DFT results

Formula; Theory; Remark; Result
tetragonal TaMoN(001) on a tetragonal ZnGeP₂(110) substrate; r2SCAN+rVV10 with HSE06 band edges; this method failed a lab check: a barrier's change between two metals on one substrate; "electron barrier 1.58 eV; hole barrier 0.289 eV"
cubic YSe(100)/hexagonal BaAg₅(101̄0) interface; r2SCAN+rVV10; -; "work of separation 1.14 J/m²; shortest distance across 2.70 Å; contact potential -1.48 eV"
R-3m Ge4As2Te7(0001) on F-43m CdS(111)A; r2SCAN+rVV10; -; "work of separation 0.397 J/m²; shortest distance across 3.15 Å; interface dipole -0.455 eV"
cubic BP(110) grown on monoclinic Pb₂O₃(100); r2SCAN+rVV10 with HSE06 band edges; -; "valence offset (film less substrate) 0.854 eV; conduction offset (film less substrate) 0.816 eV"